{"formula": "magnesium manganese oxide (MgMnO2)", "sg": "P21/m", "case": "+1.5% shear strain between [100] and [010]", "xc": "HSEsol", "magnetic moment per atom [μB per atom]": 0.00}
{"formula": "platinum boride (Pt2B)", "sg": "Pnnm", "case": "at 16 GPa", "xc": "DFT-PBEsol", "N(E) within ~0.2 eV of E_F [states/eV per atom]": 0.243}
{"formula": "NbRuN", "sg": "P4/nmm", "xc": "DFT-PBEsol", "N(E) within ~0.2 eV of E_F [states/eV per atom]": 0.709, "shear modulus (VRH average) [GPa]": 154.7, "aggregate Young's modulus Y (VRH) [GPa]": 397.6, "elastic stiffness constant C11 [GPa]": 508.0, "elastic stiffness constant C12 [GPa]": 281.8, "elastic stiffness constant C13 [GPa]": 191.3}
{"formula": "Mn3Ni", "sg": "I4/mmm", "xc": "DFT-r2SCAN", "theoretical band gap E_g [eV]": 0.00}
{"formula": "rubidium magnesium gold telluride (RbMgAuTe2)", "sg": "Cmme", "xc": "DFT-r2SCAN", "remark": "doubtful", "hole conductivity effective mass (directional harmonic mean) [m0]": 0.639}
{"formula": "indium aluminum fluoride (In2AlF6)", "sg": "C2/m", "xc": "DFT (LDA)", "theoretical band gap E_g [eV]": 0.00}
{"formula": "scandium cobalt nickel oxide (Sc2CoNiO6)", "sg": "P21/c", "xc": "DFT-HSE06", "theoretical band gap E_g [eV]": 1.64}
{"formula": "Ba2Ca2Zn2AsPBi2", "sg": "Cm", "case": "at 4.5 GPa", "xc": "DFT-r2SCAN", "volume per atom [Å³/atom]": 27.0}
{"formula": "intermetallic Nb6FeSn2", "sg": "P-62m", "xc": "r²SCAN+rVV10", "formation enthalpy [eV per atom]": -0.09}
{"formula": "cesium rubidium barium phosphide (CsRbBa2P2)", "sg": "P-4m2", "xc": "DFT-PBEsol", "remark": "doubtful", "ε_s": 12.4}
{"formula": "Pt3Te2", "sg": "R32", "xc": "DFT-PBEsol", "remark": "without LO-TO splitting", "highest optical phonon frequency at Γ [1/cm]": 188}
{"formula": "VNiSi", "sg": "Pnma", "xc": "PET-OMAD-S (machine-learned potential)", "volume per atom [Å³/atom]": 11.9}
{"formula": "intermetallic Sc4Ir2Zn", "sg": "R-3m", "xc": "DFT-HSE06", "remark": "doubtful: it includes the strain energy of another functional's geometry", "formation enthalpy [eV per atom]": -0.86}
{"formula": "distorted-rutile niobium dioxide", "sg": "I41/a", "case": "+2.4% shear strain between [001] and [110]", "xc": "MACE-MPA-0 (machine-learned potential)", "energy difference ΔE with respect to the unstrained lattice [meV atom⁻¹]": 1.561, "tangential stress [GPa]": 1.705}
{"formula": "Ba2ZnB2O6", "sg": "R-3m", "xc": "WC", "remark": "without LO-TO splitting", "highest optical phonon frequency at Γ [1/cm]": 1197}
{"formula": "intermetallic Ba2Mg4CoPt", "sg": "Amm2", "case": "Amm2 order with 44% unlike pairs", "xc": "DFT-PBEsol", "magnetic moment per atom [μB per atom]": 0.01}
{"formula": "CaLaCu2Si4", "sg": "Amm2", "xc": "DFT-PBEsol", "remark": "without LO-TO splitting", "highest optical phonon frequency at Γ [1/cm]": 408}
{"formula": "hafnium titanium bismuth arsenide (Hf3TiBi2As2)", "sg": "P3m1", "xc": "PBEsol+DMFT", "maximum dynamically screened moment of a d shell in the paramagnetic state [μB]": 0.102, "largest instantaneous d-shell magnetic moment [μB]": 1.662, "quasiparticle mass enhancement 1/Z": 1.083}
{"formula": "Al2B3N3Sb2", "sg": "R3m", "xc": "rev-vdW-DF2", "volume per atom [Å³/atom]": 12.7}
{"formula": "titanium vanadium boride (TiVB2)", "sg": "Pmc21", "case": "at 15 GPa", "xc": "DFT-r2SCAN", "N(E) within ~0.2 eV of E_F [states/eV per atom]": 0.387}
{"formula": "rutile vanadium dioxide", "case": "spins 90° spiral", "xc": "DFT-PBEsol", "magnetic moment per atom [μB per atom]": 0.00}
{"formula": "lithium silver indium selenide (LiAgIn2Se4)", "sg": "I-4", "xc": "DFT (LDA)", "remark": "doubtful: it includes the strain energy of another functional's geometry", "formation enthalpy [eV per atom]": -0.58}
{"formula": "Zn2SnGeN4", "sg": "Pmn21", "xc": "DFT-HSE06", "maximum first-shell Zn–neighbour separation r_max [angstrom]": 2.060}
{"formula": "intermetallic AuIn4", "sg": "I41/a", "xc": "DFT-PBEsol", "a-axis length [angstrom]": 6.165, "c-axis lattice parameter [angstrom]": 12.57, "density [g/cc]": 9.126, "average distance from each atom to its closest neighbor [angstrom]": 2.847}